Crystal; Symmetry; System; Functional; Remark; Result
Nb2TiSiC4; P3m1, No. 156; shear strain of +1.5% between the [1-100] and [0001] directions; PBEsol; -; lowest ω_opt(Γ) (< 0 if imaginary) 84.08 1/cm
chalcopyrite ZnGeSb2; I-42d; +1.5% biaxial strain in the (001) plane; r²SCAN; without LO-TO splitting; ω_max(Γ) 222 1/cm